Computed values

LDA predicts that HgPb2SSe2 (space group Imm2, no. 44) has a frequency of the lowest Γ-point optical mode (negative values denote imaginary frequencies) of 15.48 cm^-1.
PBEsol predicts that Cu2Sb2Th (space group P-3m1, no. 164) (same cell size and shape as Na2ThSb2) has a frequency of the lowest Γ-point optical mode (negative values denote imaginary frequencies) of 95.00 cm^-1.
PBEsol gives Ga2LaNi2Sc (space group P-3m1, no. 164) a frequency of the lowest Γ-point optical mode (negative values denote imaginary frequencies) of 76.99 cm^-1, an ab-plane electron-phonon resistivity at 300 K of 52.03 micro-ohm cm, a ρ_c (phonon-limited, 300 K) of 67.08 micro-ohm cm, a λ_ep of 0.634 and an electron MFP at 300 K of 3.113 nm.
CHGNet 0.3.0 (machine-learned potential) gives Ir3NiRu2Sc6 (space group C2/m, no. 12) (uniaxial [010] strain of +2%) a frequency of the lowest Γ-point optical mode (negative values denote imaginary frequencies) of -26.40 cm^-1.
MACE-MPA-0 (machine-learned potential) predicts that AuBaGaNi (space group R3m, no. 160) has a frequency of the lowest Γ-point optical mode (negative values denote imaginary frequencies) of 39.85 cm^-1.
PET-OMat-S+D3(BJ) (machine-learned potential) predicts that Ag3NbS4 (space group P-43m, no. 215) has a frequency of the lowest Γ-point optical mode (negative values denote imaginary frequencies) of 45.36 cm^-1, an orientation-averaged phonon thermal conductivity at 300 K of 1.697 W/mK and an average lattice thermal conductivity of the isotopically pure crystal at 300 K of 1.701 W/mK.
PET-MAD-S 1.6 (machine-learned potential) gives GeSSe (space group I2_12_12_1, no. 24) a frequency of the lowest Γ-point optical mode (negative values denote imaginary frequencies) of 59.95 cm^-1, an orientation-averaged phonon thermal conductivity at 300 K of 4.856 W/mK and an average lattice thermal conductivity of the isotopically pure crystal at 300 K of 5.033 W/mK.
PET-OMAD-S (machine-learned potential) gives Au2LaNbTa (space group I-4m2, no. 119) a frequency of the lowest Γ-point optical mode (negative values denote imaginary frequencies) of 40.25 cm^-1.